Computed values

Ir₂FeIn in Fm3̄m, same cell size and shape as MgFeIr₂ by PBEsol+DMFT -> long-time d-shell moment in the paramagnet (maximum over sites) 2.869 Bohr magnetons, largest instantaneous d-shell magnetic moment 3.011 Bohr magnetons
MnKBr₆ in R3̄, same cell size and shape as KReBr₆ by PBEsol+DMFT -> long-time d-shell moment in the paramagnet (maximum over sites) 3.331 Bohr magnetons, largest instantaneous d-shell magnetic moment 3.548 Bohr magnetons
YNi4Si6 in I-42m by PBEsol+DMFT -> long-time d-shell moment in the paramagnet (maximum over sites) 0.018 Bohr magnetons, largest instantaneous d-shell magnetic moment 0.964 Bohr magnetons, quasiparticle mass renormalisation 1.071
VSi₂C₃ in Cmc2₁ by PBEsol+DMFT -> long-time d-shell moment in the paramagnet (maximum over sites) 0.498 Bohr magnetons, largest instantaneous d-shell magnetic moment 1.779 Bohr magnetons, quasiparticle mass renormalisation 1.437
Mn6Te5S in R3, +1.6% uniaxial strain along [11-20] by PBEsol+DMFT -> long-time d-shell moment in the paramagnet (maximum over sites) 4.780 Bohr magnetons, largest instantaneous d-shell magnetic moment 4.803 Bohr magnetons
B2 GaCo, under uniaxial strain of +1.2% in the [001] direction by PBEsol+DMFT -> long-time d-shell moment in the paramagnet (maximum over sites) 0.214 Bohr magnetons, largest instantaneous d-shell magnetic moment 1.373 Bohr magnetons, quasiparticle mass renormalisation 1.522
NbK₃O₈ in I4̄2m by PBEsol+DMFT -> long-time d-shell moment in the paramagnet (maximum over sites) 0.051 Bohr magnetons, largest instantaneous d-shell magnetic moment 1.304 Bohr magnetons
WMnSr₂O₆ in P2₁/c, (100) in-plane biaxial strain of +0.8% by PBEsol+DMFT (remark: not the ground state) -> long-time d-shell moment in the paramagnet (maximum over sites) 4.803 Bohr magnetons, largest instantaneous d-shell magnetic moment 4.824 Bohr magnetons
Co₃FeSi₂ in C2/m, at 2.5 GPa by PBEsol+DMFT -> long-time d-shell moment in the paramagnet (maximum over sites) 2.161 Bohr magnetons, largest instantaneous d-shell magnetic moment 2.465 Bohr magnetons
CuVTe₂ in P2₁/m by PBEsol+DMFT -> long-time d-shell moment in the paramagnet (maximum over sites) 2.281 Bohr magnetons, largest instantaneous d-shell magnetic moment 2.723 Bohr magnetons
NbPt2 in Fd-3m by PBEsol+DMFT -> long-time d-shell moment in the paramagnet (maximum over sites) 0.316 Bohr magnetons, largest instantaneous d-shell magnetic moment 1.801 Bohr magnetons, quasiparticle mass renormalisation 1.165
ordered VS₀.₄Se₀.₈Te₀.₈ in P3m1 by PBEsol+DMFT -> long-time d-shell moment in the paramagnet (maximum over sites) 0.882 Bohr magnetons, largest instantaneous d-shell magnetic moment 2.056 Bohr magnetons, quasiparticle mass renormalisation 1.767
LiTiRhGe in F-43m, on the lattice of LiHfRhGe by PBEsol+DMFT -> long-time d-shell moment in the paramagnet (maximum over sites) 0.000 Bohr magnetons, largest instantaneous d-shell magnetic moment 1.614 Bohr magnetons
RuZr₂Hf₃N₆ in P3m1 by PBEsol+DMFT -> long-time d-shell moment in the paramagnet (maximum over sites) 0.109 Bohr magnetons, largest instantaneous d-shell magnetic moment 1.541 Bohr magnetons, quasiparticle mass renormalisation 1.061
L21 GaFe₂Ti, (001) plane strained biaxially by +1.5%, remaining dimensions unchanged by PBEsol+DMFT -> long-time d-shell moment in the paramagnet (maximum over sites) 0.509 Bohr magnetons, largest instantaneous d-shell magnetic moment 1.794 Bohr magnetons, quasiparticle mass renormalisation 1.639
InCoGaF6 in C2 by PBEsol+DMFT -> long-time d-shell moment in the paramagnet (maximum over sites) 2.946 Bohr magnetons, largest instantaneous d-shell magnetic moment 2.955 Bohr magnetons
CuInW2O8 in C2/c by PBEsol+DMFT -> long-time d-shell moment in the paramagnet (maximum over sites) 0.000 Bohr magnetons, largest instantaneous d-shell magnetic moment 0.240 Bohr magnetons
MnCsBr₃ in Pm3̄m, same cell size and shape as CsMnCl₃ by PBEsol+DMFT -> long-time d-shell moment in the paramagnet (maximum over sites) 4.798 Bohr magnetons, largest instantaneous d-shell magnetic moment 4.818 Bohr magnetons
RuHf₃ in Pm3̄n by PBEsol+DMFT (remark: doubtful: differences from other cells or methods may come from unequal k-meshes, smearings or other settings) -> long-time d-shell moment in the paramagnet (maximum over sites) 0.073 Bohr magnetons, largest instantaneous d-shell magnetic moment 1.547 Bohr magnetons, quasiparticle mass renormalisation 1.026
Ru in Pm3̄n by PBEsol+DMFT -> long-time d-shell moment in the paramagnet (maximum over sites) 0.221 Bohr magnetons, largest instantaneous d-shell magnetic moment 1.611 Bohr magnetons, quasiparticle mass renormalisation 1.302
Cr₅CsSe₈ in C2/m, at 0.5 GPa by PBEsol+DMFT -> long-time d-shell moment in the paramagnet (maximum over sites) 3.205 Bohr magnetons, largest instantaneous d-shell magnetic moment 3.416 Bohr magnetons
Mn₈N in Fm3̄m by PBEsol+DMFT -> long-time d-shell moment in the paramagnet (maximum over sites) 1.253 Bohr magnetons, largest instantaneous d-shell magnetic moment 2.466 Bohr magnetons, quasiparticle mass renormalisation 2.009
tetragonal perovskite MnKF₃ in I4/mcm, under uniaxial strain of +1.5% in the [001] direction by PBEsol+DMFT (remark: not the ground state) -> long-time d-shell moment in the paramagnet (maximum over sites) 4.912 Bohr magnetons, largest instantaneous d-shell magnetic moment 4.921 Bohr magnetons
Cu₅AgNi₂ in C2/m by PBEsol+DMFT -> long-time d-shell moment in the paramagnet (maximum over sites) 0.222 Bohr magnetons, largest instantaneous d-shell magnetic moment 1.006 Bohr magnetons, quasiparticle mass renormalisation 1.706
L10 PtCo in P4/mmm, (001) in-plane biaxial strain of +1.5% by PBEsol+DMFT -> long-time d-shell moment in the paramagnet (maximum over sites) 1.299 Bohr magnetons, largest instantaneous d-shell magnetic moment 1.809 Bohr magnetons, quasiparticle mass renormalisation 2.967
InIr₂Nb₂ in P4/mbm by PBEsol+DMFT -> long-time d-shell moment in the paramagnet (maximum over sites) 0.077 Bohr magnetons, largest instantaneous d-shell magnetic moment 1.720 Bohr magnetons, quasiparticle mass renormalisation 1.070
TiTa2Ge2 in P4/mbm, +6.75% shear strain between [001] and [100] by PBEsol+DMFT -> long-time d-shell moment in the paramagnet (maximum over sites) 0.092 Bohr magnetons, largest instantaneous d-shell magnetic moment 1.600 Bohr magnetons, quasiparticle mass renormalisation 1.078
V₂CaO₆ in C2/m, (001) in-plane biaxial strain of +1.2% by PBEsol+DMFT -> long-time d-shell moment in the paramagnet (maximum over sites) 0.018 Bohr magnetons, largest instantaneous d-shell magnetic moment 1.464 Bohr magnetons
Mg₂PbCuO₄ in Pmm2 by PBEsol+DMFT -> long-time d-shell moment in the paramagnet (maximum over sites) 0.834 Bohr magnetons, largest instantaneous d-shell magnetic moment 0.935 Bohr magnetons
Ni₃P₂ in P4̄m2, under uniaxial strain of +2% in the [100] direction by PBEsol+DMFT -> long-time d-shell moment in the paramagnet (maximum over sites) 0.069 Bohr magnetons, largest instantaneous d-shell magnetic moment 1.021 Bohr magnetons, quasiparticle mass renormalisation 1.219
Ge3Nb3N4O6 in Amm2 by PBEsol+DMFT -> long-time d-shell moment in the paramagnet (maximum over sites) 0.123 Bohr magnetons, largest instantaneous d-shell magnetic moment 1.526 Bohr magnetons, quasiparticle mass renormalisation 1.103
Fe₅Ta₄Ti in P4/mmm by PBEsol+DMFT -> long-time d-shell moment in the paramagnet (maximum over sites) 0.864 Bohr magnetons, largest instantaneous d-shell magnetic moment 1.843 Bohr magnetons, quasiparticle mass renormalisation 1.994